First-principles data

rev-vdW-DF2//r2SCAN+rVV10 gives the reaction [C2H3O2]H* + HfCl4 → [C2H3O2]HfCl3* + HCl at a full inhibitor layer of acetic acid (bound by AcOH + OH* → C2H3O2* + H2O; 3.9 per nm²) on amorphous Ta2O5 with 4.7 OH per 100 Å² of surface (in-plane cell area 1.27 nm²) (remark: not checked against measurements; one patch of a glass that a learned potential made; the slab has a lower form) an energy of the adsorbed products relative to the separated reactants of -0.59 eV and a ΔE_rxn (separated reactants → separated products) of -0.30 eV. RPBE//rev-vdW-DF2 gives the reaction cyclo[CCCHCHCH]* → CCHCHCHC* on Si/Ti-terminated C54-TiSi2(131) (axes a < b < c) (remark: not checked against measurements) a surface reaction energy ΔE, each adsorbate in its own cell of 0.53 eV. rev-vdW-DF2//r2SCAN+rVV10 predicts that the reaction O-H* + Ru(EtCp)(dmpd) → O-Ru(EtCp)* + Hdmpd (Ru(EtCp)(dmpd) = (2,4-dimethylpentadienyl)(ethylcyclopentadienyl)ruthenium) at a full inhibitor layer of (dimethylamino)trimethylsilane (bound by SiMe3(NMe2) + H* → SiC3H9* + C2H7N; 2.8 per nm²), less one molecule per cell, on amorphous SiO2 with 4.1 OH per 100 Å² of surface (in-plane cell area 1.45 nm²) (remark: not checked against measurements; one patch of a glass that a learned potential made; the slab has a lower form) has an energy of the adsorbed products relative to the separated reactants of 0.22 eV and a ΔE_rxn (separated reactants → separated products) of 1.40 eV. rev-vdW-DF2 gives the dissociation of adsorbed CH3NC into adsorbed CH2NC and H on the Co/Si-terminated CoSi(100) surface (remark: not checked against measurements) a surface reaction energy ΔE, each adsorbate in its own cell of 0.58 eV. r2SCAN+rVV10//rev-vdW-DF2 gives the reaction Ni(Cp)* → Ni* + (Cp)* on Al/Ni-terminated NiAl(110) precovered with 2.4 Ni(Cp) per nm² (slab cell with a surface area of 1.64 nm²) (remark: this method puts whole depositions too far uphill) a surface reaction energy ΔE, each adsorbate in its own cell of 0.77 eV. optB88-vdW//rev-vdW-DF2 predicts that SiF* dissociation to F* and Si* on NiSi(111) with mixed Ni/Si termination (remark: not checked against measurements) has a surface reaction energy ΔE, each adsorbate in its own cell of -0.40 eV. r2SCAN+rVV10 predicts that the reaction HfCpCl3 → Hf(C5H5)Cl2* + Cl* (HfCpCl3 = trichloro(cyclopentadienyl)hafnium) on clean copper (111) surface (in-plane cell area 0.88 nm²) (remark: not checked against measurements) has an energy of the adsorbed products relative to the separated reactants of -1.33 eV. rev-vdW-DF2//r2SCAN+rVV10 gives the reaction [C4H10O3Si]H* + HfCl4 → [C4H10O3Si]HfCl3* + HCl at a full inhibitor layer of butyltrihydroxysilane (bound by Si(nBu)(OH)3 → SiC4H11O3* + ½ H2; 5.4 per nm²), less one molecule per cell, on bare W(110) (1.48 nm² cell) (remark: not checked against measurements; the reference layer relaxed to a lower form; the separated products may be too high) a ΔE_rxn (separated reactants → separated products) of 0.48 eV. optB88-vdW//r2SCAN+rVV10 gives the reaction thiophene → C4H4S* (with its ring open) on clean ruthenium (0001) surface (in-plane cell area 1.01 nm²) (remark: not checked against measurements) an energy of the adsorbed products relative to the separated reactants of -3.39 eV. r2SCAN+rVV10//rev-vdW-DF2 gives the reaction Al(N(CH3)3)* → Al* + N(CH3)3* on Ni(111) (remark: this method puts whole depositions too far uphill) a surface reaction energy ΔE, each adsorbate in its own cell of 0.31 eV. rev-vdW-DF2//r2SCAN+rVV10 gives the reaction Si (adatom) + Al (top layer) → Si (top layer) + Al (adatom) (an adatom's exchange into the top layer) on adsorbate-free AlN(11-20) (in-plane supercell area 1.07 nm²) (remark: not checked against measurements) an energy change of the reaction of -0.38 eV. r2SCAN on r2SCAN+rVV10 geometries predicts that the reaction Si-C + NH3 → Si-NH2 + H-C of one molecule with one Si-C bond in Si36N22C28H54 model of a-SiCN:H at 39 at% H (one representative site, d(Si–C) = 1.9 Å, attacked Si bound to 1 N + 3 C, leaving C to 1 H + 3 Si, ∠Si–C–X = 104°, 110°, 121°) (remark: the same calculation in r2SCAN+rVV10 missed its lab check on reaction energies; the glass is a bond-switching model) has a reaction energy relative to the gas-phase molecule and the pristine glass (negative = exothermic) of 1.97 eV. RPBE//rev-vdW-DF2 predicts that splitting of chemisorbed H2O into adsorbed OH and a hydrogen adatom on Al-terminated θ-CuAl2(001) (remark: not checked against measurements) has a surface reaction energy ΔE, each adsorbate in its own cell of -0.86 eV. rev-vdW-DF2 gives dissociation of adsorbed SiH3N(CH3)2 into SiH2N(CH3)2* and H* on Si-terminated NiSi2(111) (remark: not checked against measurements) a surface reaction energy ΔE, each adsorbate in its own cell of -0.44 eV. r2SCAN+rVV10 predicts that the etch step *Al + *OH + HF(g) + NH3(g) → *Al-F + H2O(g) + NH3(g) (HF turning OH into H2O, with NH3 as the proton's relay) on hydroxylated α-Al2O3(0001), with 15.3 bridging OH per nm² (1.37 nm² cell) (remark: not checked against measurements; a surface atom is also pulled from its site) has a ΔE_rxn (separated reactants → separated products) of 1.69 eV and a reaction energy before product desorption, relative to the separated reactants of -0.06 eV. HSE06-D3(BJ)//r2SCAN+rVV10 predicts that the reaction N-H* + Hf(MeCp)2Me(OMe) → N-Hf(MeCp)2Me* + MeOH (Hf(MeCp)2Me(OMe) = methoxo(methyl)bis(methylcyclopentadienyl)hafnium) on a-Si3N4 with 4.3 NH2/nm² and 4.3 NH/nm² (in-plane cell area 1.16 nm²) (remark: not checked against measurements; its edge-sharing tetrahedra may be unusually reactive; one patch of a glass that a learned potential made; the slab has a lower form) has an energy of the adsorbed products relative to the separated reactants of -0.71 eV, a ΔE_rxn (separated reactants → separated products) of -0.44 eV and a gaseous product desorption energy of 0.27 eV.